First-principles data

Q: What does PBE+D3(BJ) give for Al4TeSe2S in P3m1?
A: The lowest optical phonon at the zone centre (negative if imaginary) is 22.83 cm⁻¹.

Task: estimate the PBE result for InAlAsSb in Pmm2 (+0.5% biaxial strain in the (001) plane).
Answer: lowest optical phonon at the zone centre (negative if imaginary) 58.25 cm⁻¹

Q: What does PBE give for Sr2GaTaO6 in I4/m?
A: The lowest optical phonon at the zone centre (negative if imaginary) is -25.98 cm⁻¹, the mean electronic relative permittivity is 4.523, the long-wavelength refractive index (mean over directions) is 2.127 and the birefringence (extraordinary less ordinary index) is 0.013.

Task: estimate the MACE-MPA-0 (machine-learned potential) result for Al8P2As3Sb3 in P3m1.
Answer: lowest optical phonon at the zone centre (negative if imaginary) 31.24 cm⁻¹